Simulation summary

Within DFT (LDA), AlNi3Y4 [No. 25] (compare: elements) is found to have a DFT-LDA bandgap Eg of 0.00 eV. Within DFT (LDA), Ta3Zr2Ge4 [No. 14] (compare: elements) is found to have a DFT-LDA bandgap Eg of 0.00 eV. CrTiAs [No. 189] (compare: mixture) was studied in DFT (LDA), where its DFT-LDA bandgap Eg equals 0.00 eV. Within DFT (LDA), Li3ScB2O6 [No. 14] (compare: elements) is found to have a DFT-LDA bandgap Eg of 4.76 eV.